Simulation summary

revTPSS predicts that CuRb₂Cs₃SbP (R3m, #160) has an electron effective mass of 0.22 electron masses.

r²SCAN predicts that Sc₆AsN₅ (P31m, #157) has an electron effective mass of 1.04 electron masses.

r²SCAN gives HgK₂SiTe₄ (P4/nbm, #125) (P-42m ordering, 100% unlike pairs) (remark: doubtful) an electron effective mass of 0.24 electron masses.

PBEsol+D3 gives Li2BrI (P4/mmm) (remark: doubtful) an electron effective mass of 0.32 electron masses.

r²SCAN predicts that BiTaLi₆O₈ (Fmm2, #42) (-2% axial strain in the [010] direction) has an electron effective mass of 1.11 electron masses.

TASK predicts that K2TaNbO6 (Cm) (+2% uniaxial strain along [001]) (remark: doubtful) has an electron effective mass of 0.64 electron masses.

TASK gives NaAs₃O₄I₂ (Amm2, #38) (at 4 GPa) an electron effective mass of 0.36 electron masses.

mBJ predicts that ordered Ga₀.₄Al₀.₆As₀.₂Sb₀.₈ (Cm, #8) (remark: doubtful) has an electron effective mass of 0.19 electron masses.

HSE06+D3 gives C₂I₄ (P2₁/c, #14) (at 2 GPa) (remark: doubtful) an electron effective mass of 0.79 electron masses.

r²SCAN predicts that chalcopyrite AgGaS2 (I-42d) (-0.8% biaxial strain in the (110) plane) has an electron effective mass of 0.18 electron masses.

LDA predicts that TaNbO5 (Pm) (remark: doubtful) has an electron effective mass of 0.52 electron masses.

HSE06 gives SrCs₂Te₂ (Ibam, #72) an electron effective mass of 0.30 electron masses.

LAK gives SnCdNaKS₄ (I-4, #82) ([100]–[001] shear strain: +0.75%) an electron effective mass of 0.32 electron masses.

HSE06 predicts that HfAg₂SO₆ (Fm-3m, #225) (at 10 GPa) has an electron effective mass of 0.36 electron masses.

r²SCAN+D3(BJ) gives ytterbium dichloride (YbCl₂) (P-3m1, #164) an electron effective mass of 0.68 electron masses.

r²SCAN gives NiLuLiGe (F-43m, #216) an electron effective mass of 0.52 electron masses.

mBJ+SOC gives Na₂SiMoN₄ (I-4, #82) an electron effective mass of 1.52 electron masses.

SCAN+rVV10 gives C₃H₈ClNO₄ (P2₁/c, #14) (at 4 GPa) an electron effective mass of 1.37 electron masses.

N12-SX predicts that C₆H₈B₂O₄ (P-1, #2) ((010) biaxial strain, ε = +1.2%) has an electron effective mass of 1.69 electron masses.

r²SCAN gives ordered CdGe₀.₅Si₀.₅N₂ (I-4, #82) an electron effective mass of 0.22 electron masses.

AM05 gives Ga2CS (P-4m2) an electron effective mass of 0.28 electron masses.

PBEsol gives Pb₃CaGe₂O₈ (C2, #5) (+1% axial strain in the [010] direction) an electron effective mass of 1.27 electron masses.

r²SCAN-L gives VS₂H (R3m, #160) (+3% axial strain in the [1-100] direction) (remark: doubtful) an electron effective mass of 1.19 electron masses.

vdW-DF-cx predicts that ZnCa₄S₅ (R-3m, #166) has an electron effective mass of 0.46 electron masses.

HSE06+D3 gives C₂H₄N₂Te₂ (P2₁/c, #14) an electron effective mass of 1.04 electron masses.

vdW-DF-C09 gives PbAg2GeO4 (I222) (at 12 GPa) an electron effective mass of 0.70 electron masses.

LDA predicts that ordered MgS₀.₆Se₀.₄ (Cm, #8) has an electron effective mass of 0.21 electron masses.

r²SCAN+D4 gives Ba₅Sb₂OSe (P4/mmm, #123) an electron effective mass of 0.27 electron masses.

PBEsol predicts that Ag₂KPCl₆ (R3, #146) (+3% biaxial strain in (0001), no Poisson relaxation) has an electron effective mass of 1.39 electron masses.

PBEsol gives MgLi₂Cl₂Br₂ (Cmmm, #65) an electron effective mass of 0.33 electron masses.

HSE12 gives AlN (Fm-3m) (-2% uniaxial strain along [110]) (remark: doubtful) an electron effective mass of 0.35 electron masses.

HSE06 gives Sc₂AgCuS₃Te (Cm, #8) an electron effective mass of 0.83 electron masses.